With DFT (PBEsol), we obtain for the band of the symmetric Si-C stretch of CH3 bonded to Si (one mode per cell) at the reacting site after the step O-H* + SiMe3(NMe2) → O-SiMe3* + HNMe2 on (101) surface of α-cristobalite SiO₂ with 4.9 Q³ silanols/nm² (A_cell = 1.6 nm²) (remark: not checked against measurements; the product may have lower forms; less sure, as it couples to atoms that were held) an infrared band strength per cell for out-of-plane polarisation of 4.5 km/mol.